## a free-standing (101) film of 8 cation layers cut from polar orthorhombic (Pca21) ZrO2, polar axis c, with 1 × (O replaced by N on the positive face and H⁺ added on the negative face) per 37 Å² cell
r2SCAN+rVV10 results
remark: not checked against measurements
average Bader charge per cation in cation layer 1 from the P+ surface: 2.54 e
average Bader charge per cation in cation layer 2 from the P+ surface: 2.61 e
average Bader charge per cation in cation layer 3 from the P+ surface: 2.65 e
average Bader charge per cation in cation layer 4 from the P+ surface: 2.68 e
average Bader charge per cation in cation layer 5 from the P+ surface: 2.68 e
average Bader charge per cation in cation layer 6 from the P+ surface: 2.68 e

## polar o-HfO2 (100) (bulk Pmn2_1, free-standing slab, 7 cation layers), hkl relative to a 3.4 Å × 5.1 Å × 3.8 Å cell, unpassivated
r2SCAN+rVV10 results
remark: not checked against measurements; it may have no barrier to the lower form; only metastable
average net cation charge from Bader analysis in cation layer 1 from the surface, mean of both surfaces: 2.57 e
average net cation charge from Bader analysis in cation layer 2 from the surface, mean of both surfaces: 2.66 e
average net cation charge from Bader analysis in cation layer 3 from the surface, mean of both surfaces: 2.65 e
average net cation charge from Bader analysis in cation layer 4 from the surface, mean of both surfaces: 2.67 e

## slab model of the tetragonal Hf0.5Zr0.5O2 (110) surface (P42/nmc, free-standing, 6 cation layers), orientation given in the axes of a 3.6 × 3.6 × 5.2 Å cell, Hf planes alternating with Zr planes, 4 H2O per surface, in-plane cell area 26 Å²
r2SCAN+rVV10 results
remark: not checked against measurements
average net cation charge from Bader analysis in cation layer 1 from the surface, mean of both surfaces: 2.71 e
average net cation charge from Bader analysis in cation layer 2 from the surface, mean of both surfaces: 2.67 e
average net cation charge from Bader analysis in cation layer 3 from the surface, mean of both surfaces: 2.68 e